First-principles data

According to LAK on r2SCAN geometries, an O atom (bonded to 3 Ga; 3.08 Å from the defect) at an O vacancy holding one H (charge -1; as H on metal; the missing O was bonded to 3 Ga; nearest metals Ga at 1.8 Å, Ga at 1.8 Å, Ga at 1.9 Å, Zn at 3.6 Å and Ga at 3.6 Å) in amorphous Ga-Zn oxide (Ga:Zn = 5:1) (remark: such values missed their lab check; a learned potential made the glass; metals trap two of the electrons) has a ¹⁷O quadrupole coupling constant (C_Q) of 5.07 MHz.
At the HSE06 on r2SCAN geometries level, an O atom (bonded to 1 Ga and 2 Zn; 3.31 Å from the defect) at an O vacancy (charge 0; the missing O was bonded to 3 Ga and 1 Zn; nearest metals Ga at 1.4 Å, Ga at 1.8 Å, Ga at 2.4 Å, Zn at 2.5 Å and Ga at 3.7 Å) in amorphous In-Ga-Zn oxide (In:Ga:Zn = 1:4:1) (remark: such values missed their lab check; a learned potential made the glass) shows a ¹⁷O quadrupole coupling constant (C_Q) of 4.91 MHz.